- platinum dialuminide in Fm-3m, aluminum-site lithium (Li(Al)), rich limits from the elemental reference phases or the onset of spontaneous vacancy formation, neglecting secondary compound phases: optB86b-vdW on r2SCAN geometries (remark: not checked against measurements) solution energy of Li under Pt-rich conditions, relative to bulk Li -0.55 eV, solution energy of Li under Al-rich conditions, relative to bulk Li 0.77 eV
- niobium disilicide in P6222, silicon-site tin (Sn(Si)): optB86b-vdW on r2SCAN geometries (remark: not checked against measurements) solution energy of Sn relative to bulk Sn and bulk Si 1.45 eV
- a-InGaZnO4 with 6.9 surface OH sites per nm², band of the skeletal bend at OH bonded to Ga and In (mixed with the skeletal bend at C bonded to three C and N; In-O stretch of OH bonded to Ga and In; one mode per cell) at the reacting site before the step O-SiH2(NHtBu)* + H2O → O-SiH2(OH)* + tBuNH2 (earlier: SiH2(NHtBu)2 binds at O-H and loses NHtBu as tBuNH2), 1.2 nm² supercell: rev-vdW-DF2 (remark: such values missed their lab check in r2SCAN+rVV10; one small patch, and a learned potential made the glass; less sure, as it couples to atoms that were held) ω_harm 354 1/cm
- cubic BN, Zn replacing B, charge +1, spin 1, about C3v symmetry, nucleus: B with 4 N at 1.52 to 1.57 Å, 1.52 Å from the atom with the most spin, mean of 3 alike: PBEsol on HSE06 geometries isotropic hyperfine parameter a for ¹¹B -3.50 MHz, A_dip(¹¹B) (A∥ = A_iso + 2A_dip) 0.35 MHz, ¹¹B quadrupolar coupling constant CQ -0.29 MHz, ∫(ρ↑ − ρ↓) dV over the atom's Voronoi cell 0.000 electrons